DFT results

1. rhombohedral ZnMg4S3Se2 (space group R3m): r2SCAN meta-GGA minimum optical phonon frequency ω_min at the Γ point (imaginary modes negative) 37.60 cm^-1, average electronic part of the relative permittivity 4.318, direction-averaged n(0) 2.078, Δn (n_e − n_o) -0.042
2. trigonal Mg2SiO4 (space group P-3m1), (0001) in-plane biaxial strain of +1%: r²SCAN+D3(BJ)-ATM static dielectric constant 7.7; vs lab value: unstrained Mg2SiO4 (forsterite, Pnma): static permittivity 6.2 (at 1 MHz)
3. orthorhombic NiSi (space group Pmmn): r2SCAN meta-GGA d_max from Ni to its first coordination shell 2.648 angstrom
4. Cr4Se5S3 (space group Cm): rVV10 directionally averaged hole effective mass (harmonic mean) 2.038 m_0, VRH shear modulus G 21.04 GPa, VRH Young's modulus 55.07 GPa, highest Γ-point phonon frequency of the simulation cell 442.8 cm^-1, formation energy referenced to the P63/mmc phases of CrS2 and CrSe2 0.144 meV per atom, ν_VRH 0.309
5. monoclinic ZrHfLa2N2O4 (space group C2): SevenNet-0 (machine-learned potential) volume per atom 14.3 Å3/atom
6. rhombohedral Ti3C2 (space group R-3c): DFT (PBEsol) enthalpy of formation -0.75 eV atom⁻¹
7. monoclinic Li2TeIBr5 (space group Cm), under uniaxial strain of -1% in the [100] direction: r²SCAN+D3(BJ) (remark: without LO-TO splitting) ω_max(Γ) 273 cm^-1
8. monoclinic Ga2In2TeS5 (space group Cm): PET-OMAD-S+D3(BJ) (machine-learned potential) enthalpy of formation -0.65 eV atom⁻¹